{"formula": "Ni₃LiNa₂O₆", "sg": "No. 2", "case": "-4.5% (010) biaxial strain", "xc": "DFT-PBEsol", "net spin moment [Bohr magnetons per atom]": 0.25}
{"formula": "Na2LiGdGa8", "sg": "P6/mmm", "xc": "PBE+U", "net spin moment [Bohr magnetons per atom]": 0.00}
{"formula": "Zn₃CrAs₂Cl₂", "sg": "No. 35", "case": "+4.5% shear, axes [010] and [001]", "xc": "DFT-PBEsol", "net spin moment [Bohr magnetons per atom]": 0.49}
{"formula": "ReZrS₂Te₂", "sg": "No. 187", "xc": "PBE+D3(BJ)", "net spin moment [Bohr magnetons per atom]": 0.05}
{"formula": "ordered Cd₂MnSe₁.₅Te₁.₅", "sg": "No. 6", "case": "-1.2% (001) biaxial strain", "xc": "DFT-PBE", "net spin moment [Bohr magnetons per atom]": 0.83}
{"formula": "Co₇Fe", "sg": "No. 123", "case": "uniaxial strain ε = -1.5% along [100]", "xc": "vdW-DF-C09", "net spin moment [Bohr magnetons per atom]": 1.70}
{"formula": "half-Heusler MnNiSb", "sg": "No. 216", "xc": "DFT-r2SCAN", "net spin moment [Bohr magnetons per atom]": 1.35, "measured": "saturation moment per atom = 1.3 μB (C1b)"}
{"formula": "Li3V3NbO8", "sg": "R-3m", "xc": "DFT-PBE", "remark": "not the ground state", "net spin moment [Bohr magnetons per atom]": 0.45}
{"formula": "PtCrS₄", "sg": "No. 10", "case": "+3% (100) biaxial strain", "xc": "vdW-DF-cx", "net spin moment [Bohr magnetons per atom]": 0.42}
{"formula": "CoScSi", "sg": "No. 62", "xc": "DFT-PBE", "net spin moment [Bohr magnetons per atom]": 0.00}
{"formula": "GdRhZn", "sg": "Pnma", "xc": "PBE+U", "net spin moment [Bohr magnetons per atom]": 2.38}
{"formula": "NiMnCl₄", "sg": "No. 65", "case": "+0.75% shear, axes [001] and [010]", "xc": "DFT-PBE", "net spin moment [Bohr magnetons per atom]": 0.50}
{"formula": "CoCdMgO₃", "sg": "No. 156", "xc": "PW91", "net spin moment [Bohr magnetons per atom]": 0.51}
{"formula": "HfVS₂Se₂", "case": "atomically thin sheet, uniaxial strain of +2% parallel to the shortest primitive vector", "xc": "DFT-PBEsol", "net spin moment [Bohr magnetons per atom]": 0.18}
{"formula": "W₂FeCuO₈", "sg": "No. 15", "xc": "PBE+U", "net spin moment [Bohr magnetons per atom]": 0.42}
{"formula": "Pb₄Ni₄Ba₃", "sg": "No. 217", "xc": "DFT-PBE", "net spin moment [Bohr magnetons per atom]": 0.16}
{"formula": "MoCoS₂Se₂", "case": "atomically thin sheet, uniaxially strained in-plane by +3%, normal to a shortest lattice vector", "xc": "DFT-PBEsol", "net spin moment [Bohr magnetons per atom]": 0.16}
{"formula": "ordered MnGa₀.₅Al₀.₅Pb", "sg": "No. 99", "case": "same cell size and shape as Mn₂GaAlSn₂", "xc": "SCAN", "net spin moment [Bohr magnetons per atom]": 1.11}
{"formula": "VWO₄", "sg": "No. 14", "case": "magnetic ordering: ferromagnetic", "xc": "DFT-PBE", "net spin moment [Bohr magnetons per atom]": 0.38}
{"formula": "MnP2FeO6", "sg": "R3", "case": "-1.5% biaxial strain in the (0001) plane", "xc": "DFT-r2SCAN", "net spin moment [Bohr magnetons per atom]": 0.10}
{"formula": "VAsCl", "case": "atomically thin sheet", "xc": "HSEsol", "net spin moment [Bohr magnetons per atom]": 0.43}
{"formula": "Fe2Co3Ni3", "sg": "Fmmm", "case": "-4.5% uniaxial strain along [010]", "xc": "DFT-PBEsol", "net spin moment [Bohr magnetons per atom]": 1.47}
{"formula": "neodymium hexaboride (NdB₆)", "sg": "No. 221", "xc": "DFT-PBE", "net spin moment [Bohr magnetons per atom]": 0.49}
{"formula": "Cr₂Pb₂Te₅", "sg": "No. 164", "xc": "rVV10", "net spin moment [Bohr magnetons per atom]": 0.69}